Calculated properties

| formula | symmetry | system | functional | remark | result |
|---|---|---|---|---|---|
| sapphire (Al₂O₃) | - | Hf_{Al}-Zn_{Al}, charge -1, spin 1/2, about C1 symmetry, nucleus: O with 3 Al at 1.82 to 1.94 Å and 1 Hf at 2.08 Å, 2.08 Å from the atom with the most spin | DD-PBE0 on HSE06 geometries | - | ¹⁷O A_iso 2.54 MHz; anisotropic ¹⁷O hyperfine coupling constant b (A∥ = a + 2b) -5.49 MHz; ¹⁷O quadrupolar coupling constant CQ -2.64 MHz; local spin population from Voronoi analysis 0.069 electrons |
| a-SiO₂ (4.1 F/nm²) | - | Hf atom (bonded to 3 N and 5 C, and to O of the surface) of intact adsorbed HfCp(NMe2)3, adsorbed at a surface density of 0.69 × 10¹⁴ per cm² | r²SCAN on r²SCAN+rVV10 geometries | one small patch, and a learned potential made the glass; the surface is metastable, as it has a lower form | ground-state q_Bader(Hf) 2.33 e; Bader charge on Hf in the core-hole state, including the charge of the hole 2.29 e; adsorbate's uptake of Bader electrons in response to core ionisation (overstates the charge transfer) 0.12 |
| otherwise clean Ge(001)-2×1 | - | reaction F* + H* → HF(g) (recombinative desorption) at neighbouring atoms of two dimers in one row (Ge-F and Ge-H), 2.56 nm² cell | transition-state theory on HSE06-D3(BJ)//r²SCAN+rVV10 | r2SCAN+rVV10 missed its lab check on barriers | log10 of the rate constant in s⁻¹ at 300 °C -1.7; log10 of the rate constant in s⁻¹ at 400 °C 0.5; log10 of the rate constant in s⁻¹ at 500 °C 2.2 |
| ZrSiO4 | I41/amd | vacancy of O next to interstitial H, charge -2, spin 1/2, about C1 symmetry, nucleus: Zr with 1 H at 2.02 Å and 7 O at 2.11 to 2.33 Å, 3.15 Å from the atom with the most spin | r²SCAN on HSE06 geometries | not checked against measurements | e²qQ/h (⁹¹Zr) 22.3 MHz |
| clean Mo(211) surface after uptake of 12.4 S atoms/nm² | - | 0.97 nm^2 surface supercell | r²SCAN+rVV10 | a rebuilt layer, which a real surface needn't reach; r2SCAN+rVV10's magnetism here may be an artefact | mean net atomic charge (Bader) of added S with 4 Mo neighbors -0.80 e; mean length of the S-Mo bonds formed by added S with Mo coordination number 4 2.457 Å |
| 3C-GaP | - | Mg_{Ga}-Zn_{Ga}, spin-1/2 center with charge -1, near-Cs symmetry | HSE06 | probably depends on the cell's size | net spin magnetization summed over all Ga sites 0.04 electrons; net spin magnetization summed over all Mg sites 0.04 electrons; net spin magnetization summed over all P sites 0.89 electrons; net spin magnetization summed over all Zn sites 0.03 electrons |
| Mo₃Si-on-Mo₃Si(110) thermal ALD (Si termination, Mo(N(CH₃)₂)4 first, Si₂H₆ second) | - | doses: 10 Pa for 2 s then 100 Pa for 10 s, with 5 s purges | a mean-field microkinetic model on optB88-vdW//rev-vdW-DF2 (worse than guessing on published processes) | this model missed its lab check; growth from the precursor alone may be false; the model has no sink for the precursor's carbon, so any that stays limits growth; saturation is unsure, as dense layers rebuild the surface; unlimited, CVD-like growth from an endless supply of gas, off the film's composition, with solid C favoured; the precursor alone deposits more if its residues can form a compound; not yet steady | net Mo loading per cycle at T = 200 °C 0.34 atoms/nm²; net Si loading per cycle at T = 200 °C 0.69 atoms/nm² |
| Si2N2O | Cmc21 | P on Si's site next to P on Si's site, charge 0, C1 symmetry, local vibrational mode: the 2nd highest of 2, mostly of atoms other than the defect's P, in a phonon gap | r2SCAN | - | kinetic energy distribution (KED) fraction for one nitrogen atom in the vicinity of the defect 0.29; squared amplitude of the normalised mass-weighted eigenvector on one N atom at a distance of 1.68 Å from the defect P 0.20; squared amplitude of the normalised mass-weighted eigenvector on one N atom at a distance of 1.67 Å from the defect P 0.12; fraction of the mode's kinetic energy localized on the defect's P atom 0.08 |
| monoclinic HfO₂ | P2₁/c | Mgᵢ defect, q = +2, defect density 1×10²⁰ cm⁻³, without phonon-carrier scattering, orientational average | r²SCAN + T-matrix and Boltzmann transport | this method missed its lab check on dopants that give free carriers; the defect's scattering is probably a little low; the host's anharmonic force constants fit less well than usual | relative decrease in lattice thermal conductivity κL at 300 K 18 %; defect-induced thermal resistivity at 300 K 17 m K/kW |
| V₂AlC | P6₃/mmc | vacancy-mediated migration of silver, replacing aluminum, with an aluminum-site vacancy as its partner | PBEsol on r²SCAN geometries | the same calculation in r2SCAN missed its lab check; diffusion in real samples may be far faster | diffusion activation energy at the equilibrium vacancy concentration, bulk Al reference 3.79 eV |
| Al₃Hf | I4/mmm | freestanding [100]-oriented nanowire, 1.05 nm in diameter,, D022 structure, 20 atoms per repeat unit (Al₁₅Hf₅), 300 K, current along the wire axis, projected onto atomic spheres | r2SCAN | partly reconstructed from the ideal cut | proportion of the total ballistic conductance G_bal on atoms with reduced coordination 84.0 % |
| perovskite cell of 8 BaTiO₃ units with co-substitution of 2 Ba by Y and 2 Ti by Al | - | 1 SQS, σ = 0, Cm, apc ≤ bpc ≤ cpc, monodomain, 0 K, clamped lattice | r²SCAN+rVV10 with PBEsol's Born charges and ε∞ | this method missed its lab check; the cell is polar, so this may be a frozen ferroelectric's response | relative permittivity εr in the b direction from the D–E chord between ±1 MV/cm 90.5; P_ind along b (E = 1 MV/cm, stiffer sense) 6.88 μC/cm2; dielectric energy density at 1 MV/cm applied in the less easily polarised sense of the b axis 3.25 J/cm³; induced polarization ΔP at E = 1 MV/cm in the more polarizable sense of b 8.98 μC/cm2; charged energy density for a b-axis field of 1 MV/cm with the dielectrically softer polarity 4.44 J/cm³ |
| gaseous Si(NH2)(OMe) | - | name: amido(methoxo)silicon | binary-encounter-Bethe (BEB) theory on G0W0 levels//ωB97X-D3(BJ) | not checked against measurements | Maxwellian electron-impact ionization rate coefficient at Te = 2 eV 3.9e-16 m³/s; Maxwellian electron-impact ionization rate coefficient at Te = 3 eV 2.8e-15 m³/s; Maxwellian electron-impact ionization rate coefficient at Te = 5 eV 1.6e-14 m³/s; Maxwellian electron-impact ionization rate coefficient at Te = 10 eV 7.9e-14 m³/s |
| amorphous InGaZnO4 | - | O atom (bonded to 1 In and 2 Ga; 2.96 Å from the defect) at an O vacancy holding one H (charge -1; as H on metal; the missing O was bonded to 1 In, 2 Ga and 1 Zn; nearest metals Zn at 1.9 Å, Ga at 1.9 Å, In at 2.5 Å, Ga at 2.9 Å and Ga at 3.1 Å) | LAK on r²SCAN geometries | such values missed their lab check; a learned potential made the glass; it may ionize in a larger cell; metals trap two of the electrons, and in HSE06 such forms are almost never as stable as charge +1; includes a lasting rearrangement of the glass | ¹⁷O quadrupole coupling C_Q (eQV_zz/h) 5.33 MHz |
| β-phase Si₃N₄ (0001) surface functionalized with chlorine at 6.0 atoms/nm² and NH at 6.0 groups/nm² | - | etch step (*N)2(*NH)SiCl + HF(g) + H2O(g) → (*N)2SiClF + *NH2 + H2O(g) (HF breaking the Si-N back bond (to *NH), with H2O as the proton's relay), supercell cross-section 1.50 nm² | HSE06-D3(BJ)//r²SCAN+rVV10 | not checked against measurements; the path runs on past a lower adduct | energy of reaction for infinitely separated reactants and products 1.44 eV; reaction energy before product desorption (relative to isolated reactants) 1.22 eV; desorption energy E_des of the volatile product 0.21 eV |
| amorphous oxide with a metal composition of In:Ga:Zn = 3:2:1 | - | Ga atom (bonded to 4 O; 2.86 Å from the defect) at interstitial H (charge -1; as H on metal; nearest metals Ga at 1.7 Å, Ga at 1.9 Å, Ga at 2.8 Å, Ga at 2.9 Å and In at 3.3 Å) | LAK on r²SCAN geometries | such values missed their lab check; a learned potential made the glass; usually not the lowest form at this charge; the sign means little, as η is near 1 | ⁷¹Ga quadrupole coupling C_Q (eQV_zz/h) -7.4 MHz |
| tetragonal rutile SnO₂ | - | Sc_{Sn} defect, spin state with total moment 1 μB for defect charge 0 and 0 μB for defect charge -1 | HSE06 | the carrier changes its orbital on the way; such barriers missed their lab check, and real ones can be far lower | classical e⁻ capture barrier (CCD curve crossing, q_initial = 0) 0.18 eV |
| polar orthorhombic (Pca21) HfO2 with Ca on 6.25% of the cation sites and compensating vacancies on 3.12% of the O sites | - | (001) film at 0% biaxial strain, one quasi-random Hf30Ca2O62 cell, uniform polarization reversal through the tetragonal structure | r2SCAN | not checked against measurements; the tetragonal structure is distorted | polarization switching barrier 59.1 meV per formula unit; E_reversed − E_initial (dopants fixed in place) 40.7 meV per formula unit; Ps along c (ΔP/2) 43.2 μC/cm2 |
| cleavage of the Si-C bond of Si(OH)₃-C₆H₅ by water in aqueous solution, with Si(OH)₃-C₆H₅ as a cluster model of a low-k film as made or after a plasma | - | model with 3 extra explicit waters, reacting directly in pure water without forming an adduct | LC-ωPBE-D3(BJ)/SMD//B3LYP-D4 | this method missed its lab check; the change with temperature is unreliable | log10 of the Eyring rate constant per bond (s⁻¹) in pure water at 80 °C -13.3; log10 of the Eyring rate constant per bond (s⁻¹) in pure water at 160 °C -10.2 |
| gas-phase ion-pair formation e⁻ + PCl2(OSiMe3) → PCl2⁻ + OSiMe3⁺ (rearranged) + e⁻ | - | - | CCSD(T)//ωB97X-D3(BJ) | not checked against measurements | thermodynamic threshold energy at 0 K 8.86 eV |
| isolated Co adatom on Cu(100) with 25% Pd in the top layer | - | - | transition-state theory on r²SCAN+rVV10 | not checked against measurements; the added element's arrangement is assumed | jump rate per path along the easiest diffusion direction at 25 °C 52 s⁻¹; jump rate per path along the easiest diffusion direction at 100 °C 8000 s⁻¹; jump rate per path along the easiest diffusion direction at 250 °C 2.5e+06 s⁻¹; jump rate per path along the easiest diffusion direction at 400 °C 5.9e+07 s⁻¹ |
| amorphous oxide with a metal composition of In:Ga:Zn = 2:3:1 | - | random atom, non-defective | LAK ΔSCF on r²SCAN geometries | not checked against measurements; a learned potential made the glass | avg. ΔBE(Ga 2p) (16 sites, vs. mean Ga BE of the defect-free film) 0.09 eV; Ga 2p core-level binding energy shift relative to the Ga average in the defect-free film (minimum over 16 sites) -0.46 eV; maximum ΔEB(Ga 2p) over 16 sites, referenced to the mean for Ga in the defect-free film 0.48 eV; 1-standard-deviation spread of the Ga 2p XPS chemical shift over 16 sites 0.28 eV; Ga 2p XPS binding-energy shift from the element's average in the defect-free film (mean over the 12 sites 4-fold coordinated by O) 0.06 eV; Ga 2p XPS binding-energy shift from the element's average in the defect-free film (mean over the 4 sites 5-fold coordinated by O) 0.17 eV |
| V_S–NH complex near the a-SiO₂/monolayer MoS₂ interface | - | located in the single layer of MoS₂, 1.5 Å off interface #1 | r²SCAN+rVV10 | one site in one model; shallow levels aren't counted | stable net charge for a Fermi energy anywhere between the band edges of the MoS₂ monolayer 0.00 e |
| amorphous Ga-Zn mixed oxide with a molar Ga-to-Zn ratio of 1:2 | - | O atom (neighbours Ga at 1.85 Å (which has 4 O), Ga at 1.91 Å (3 O), Zn at 1.94 Å (4 O); 3.21 Å from the defect) at an O vacancy (charge 0; the missing O was bonded to 3 Ga; nearest metals Ga at 1.4 Å, Ga at 1.7 Å, Ga at 2.4 Å, Zn at 3.4 Å and Zn at 3.7 Å) | LAK with a full core hole on r²SCAN geometries | such values missed their lab check; a learned potential made the glass; includes a lasting rearrangement of the glass | O K-edge absorption onset shift relative to the same atom without the defect -0.20 eV; shift of the intensity-weighted mean energy of the O K-edge absorption vs. the same atom with the defect absent 0.08 eV |